1. ε-FeSi [P2_13, No. 198], (0 0 1) surface plane, 6.6 Å slab: PET-OMat-S+D3(BJ) (machine-learned potential) specific surface energy 3.00 J/m²
2. CuTe2Br [P2_1/c, No. 14], (0 1 0) surface plane, 12.0 Å slab: DFT-PBE specific surface energy 0.25 J/m²
3. KLaC2O6 [Cm, No. 8], (0 1 0) surface plane, 10.4 Å slab: DFT-PBEsol specific surface energy 0.33 J/m²
4. V2FePd [P4/mmm, No. 123], (1 1 0) surface plane, 7.6 Å slab: PET-OMat-S (machine-learned potential) specific surface energy 2.27 J/m²
5. AuCu3-type YIn3 [Pm-3m, No. 221], (1 1 1) surface plane, 8.1 Å slab: DFT (LDA) (remark: doubtful: it includes the strain energy of another functional's geometry) specific surface energy 1.01 J/m²
6. MgHgZn3S5 [R3m, No. 160], (11-20) surface plane, 7.8 Å slab: DFT-PBEsol specific surface energy 0.42 J/m²
7. pyrite-type RhSe2, (0 0 1) surface plane, 6.1 Å slab: DFT-PBE specific surface energy 0.51 J/m²
8. face-centered cubic Co, (1 1 0) surface plane, 12.4 Å slab: SevenNet-0 (machine-learned potential) specific surface energy 2.27 J/m² [expt.: Co (Fm-3m): mean surface energy = 1.95 J/m² (solid at melting point)]